Simulation summary

r²SCAN+rVV10 run on P-31m Ta2N(11-2-1) on a F-43m LiAlSi(110) substrate finished: shortest distance across = 2.09 Å, interface dipole = 0.43 eV